ordered Cs0.5Rb0.5AuO (Immm, orthorhombic) by r2SCAN -> formation energy per atom -0.94 eV atom⁻¹
Ba2BiNbO6 (C2/m) by PBEsol -> GH 43.66 GPa, E_VRH 118.0 GPa, νH 0.351, longitudinal sound speed in the polycrystalline material 5.141 km/s, isotropic aggregate VS 2.461 km/s
Ra2YOsO6 (Fm-3m, cubic), Ba_Ra defect, 1 out of 8 by r2SCAN+D3(BJ)-ATM (remark: not the ground state) -> energy of substitution -0.34 eV
MnAu4Ag (P4/mmm, tetragonal), Ni_Mn defect, 1 out of 4 by MACE-MPA-0 (machine-learned potential) (remark: not the ground state) -> energy of substitution 0.76 eV
YPt6Ga (P4/mmm, tetragonal) by HSE06 -> electronic density of states near the Fermi level (within about 0.4 eV) 0.485 states/eV per atom
CoPd5HfGe4 (Amm2) by PET-OMat-S (machine-learned potential) -> bulk modulus 146 GPa
anti-B-sesquioxide-type Mg3N2, (100) surface, 15.3-Å-thick slab by r2SCAN -> calculated bandgap energy 1.08 eV [measured: bulk Mg3N2 (anti-bixbyite, Ia-3): band gap = 2.8 eV]
Mo6PtNi (P4/mmm, tetragonal) by r2SCAN -> unit-cell edge length a 3.916 Å, lattice parameter c 7.741 Å
Pd6Al5 (Immm, orthorhombic), (001) surface, 19.3-Å-thick slab by HSE06 -> work function Φ 4.78 eV
MgNiO3 (R-3, rhombohedral), (0001) surface, 4.5-Å-thick slab by PBEsol+DMFT -> largest long-lived d-shell local moment in the paramagnetic state 0.034 μB, maximum short-time (τ = 0) d-shell moment 1.168 μB
Pd4Cu5 (Immm, orthorhombic) by MEAM (force field) -> cell volume per atom 12.7 A^3/atom
Nb4InB2P (P-6m2) by r2SCAN -> unit-cell edge length a 3.303 Å, lattice parameter c 13.03 Å, density 7.269 g/cm³, mean nearest-neighbour (NN) spacing 2.394 Å, minimum distance between any two atoms 2.243 Å
Nb5Ru6Pt (Immm), (001) surface, 12.7 Å film by r2SCAN+SOC (remark: doubtful: it includes the strain energy of another functional's geometry) -> γ_surf 2.64 J/m²
Rh2In2Sn (P4/mbm, tetragonal), (100) surface, 10.6-Å-thick slab by r2SCAN+SOC -> electronic density of states near the Fermi level (within about 0.2 eV) 0.555 states/eV per atom
SrCu, (11-20) film, about 8 Å thick, with Au for the outermost Cu by PBEsol -> work function Φ 3.04 eV
NbMo (Pm-3m, cubic) by WC -> calculated bandgap energy 0.00 eV